With rev-vdW-DF2//r2SCAN+rVV10, we obtain for the reaction Ru(tmm)(CO)3 → Ru(tmm)(CO)2* + CO (Ru(tmm)(CO)3 = tricarbonyl(trimethylenemethane)ruthenium) at a full inhibitor layer of acetic acid (bound by AcOH + OH* → C2H3O2* + H2O; 4.1 per nm²), less one molecule per cell, on amorphous TiO2 with 4.1 OH per nm² (1.46 nm² cell) (remark: not checked against measurements; from a constrained structure, not a true saddle; one patch of a glass that a learned potential made) a transition-state energy relative to the separated reactants of 1.01 eV, an activation energy Ea referenced to the adsorbed state of 1.71 eV and an ETS(inhibited) − ETS(uninhibited), each at its best site of -0.04 eV.

Calculations on Al/Sc-terminated Al3Sc(111) with adsorbed Al(C2H5)2I with rev-vdW-DF2 (remark: an adsorbate has partly split; some starts fell apart, so it may be short-lived) yield a ΔZPE_ads of -0.01 eV, a ΔΦ_ads at an area of 1.16 nm² per adsorbate of -0.20 eV and a highest harmonic wavenumber of the adsorbate of 2994 cm-1.

With r2SCAN+rVV10, we obtain for a C atom (bonded to 2 O and C) of intact adsorbed EtCOOH on O-precovered Ru(0001) (0.25 ML, hcp sites, 2×2) (surface concentration Γ = 0.99 nm⁻²) a min. C-O bond distance of 1.23 Å, a length of the longest carbon–oxygen bond of 1.31 Å, a r(C-C) of 1.50 Å and a vertical distance above the highest heavy atom of the adsorbate-free surface of 2.0 Å.

Calculations on a Li dopant on a Ge site (Li_Ge) in ordered Ge0.25Si0.75 (P-4m2, #115) (alloy with an ordered atomic arrangement) with r²SCAN (remark: this charge state isn't settled) yield a dNN(Li–Si) at q = 0 of 2.42 Å, a magnitude of the Li displacement from its lattice site for defect charge 0 of 0.22 Å, a dNN(Li–Si) at q = -1 of 2.32 Å and a magnitude of the Li displacement from its lattice site for defect charge -1 of 0.55 Å.

With PBEsol ΔSCF on r2SCAN+rVV10 geometries, we obtain for a C atom (bonded to O and Ru; one of 3 alike) of intact adsorbed tricarbonyl(1,3-cyclohexadiene)ruthenium on hydroxylated monoclinic HfO2 (-111) facet with 2.3 terminal OH and 2.3 μ-OH groups per nm² (surface concentration Γ = 0.76 nm⁻²) (remark: not checked against measurements; less sure, as electrons probably drifted into a level that the hole pulls down) a core-level C 1s binding-energy shift (relative to C bonded to O and Ru in gaseous Ru(chd)(CO)3) of -0.29 eV.

Calculations on gaseous TiCl3(O2CH) (name: trichloro(formato)titanium) with ωB97M-V without VV10//ωB97X-D3(BJ) yield a molecular dipole moment of 2.66 D.

With a collision-limit estimate on ωB97M(2)//PBE0-D3(BJ) with Lindemann falloff, we obtain for the gas-phase reaction CH2CNH → CH2CN + H (remark: not checked against measurements) a common logarithm of an upper bound to k in s⁻¹ at 300 °C, N2 bath gas at 100 Pa of -12.2.

Calculations on HBr attack on an In(OH)2(H2O)-SbH2 cluster representing InSb with In–Sb bond rupture in aqueous medium (extra explicit H2O: 3, etchant: 1 mol/L, preassociated, pathway: direct, no adduct) with ωB97M-V/SMD//B3LYP-D4 (remark: this method missed its lab check; a lower path may exist; the metal has fewer neighbors than in many solids, so may react far more easily than its film; the metal may hold too few waters; ωB97M-V's barriers on metals are below measured ones) yield a gas-phase electronic contribution to ΔG‡ at 25 °C of 229.2 kJ/mol, a contribution of implicit solvation to the free energy of activation at 25 °C of -64.7 kJ/mol, a zero-point component ΔE_ZPE of the Gibbs activation energy at 25 °C of -19.0 kJ/mol, a thermal enthalpy correction to ΔG‡ (excluding ZPE) at 25 °C of -1.1 kJ/mol and an activation entropy term −TΔS‡ at 25 °C of 1.5 kJ/mol.